First-principles data

Within r2SCAN meta-GGA, B1 AlN (temperature: 300, grain: 20) is found to have a lattice thermal conductivity along the most conductive direction at 300 K (BTE, r2SCAN) of 75.33 W m-1 K-1, an average lattice thermal conductivity κ_L at 300 K without isotope scattering (Boltzmann transport equation, r2SCAN) of 75.38 W m-1 K-1, a relative weight of four-phonon processes in the scattering of heat-conducting phonons at 300 K (r2SCAN Boltzmann transport) of 6.0 %, a phonon mean free path at 50% cumulative lattice thermal conductivity at 300 K (BTE, r2SCAN) of 66.4 nm, a BTE-calculated LTC along the a axis at 300 K using r2SCAN of 75.33 W m-1 K-1 and a κ_L along b at 300 K (r2SCAN, phonon BTE) of 75.33 W m-1 K-1. When AlN (P63mc) is measured, the thermal conductivity is 170 W/(m K) (packaging material). Ba17O16 (space group I4/m) was studied in optB86b-vdW, where its ρ equals 6.00 g/cm³, its formation energy with respect to competing phases equals 14 meV atom⁻¹ and its N(E_F) equals 0.14 per eV per atom.